Simulation summary

GGA-PBEsol predicts that interstitially dissolved hydrogen at the asymmetric 70° boundary between (10 -6 -4 1) and (8 -6 -2 -9) facing planes in hcp ruthenium (site 2 of 112, sorted from most to least stable with an ML potential, 0.99 solute atoms nm⁻²) (remark: not checked against measurements) has a segregation energy, E_seg = E(segregated) − E(most stable site in bulk Ru) of -0.35 eV.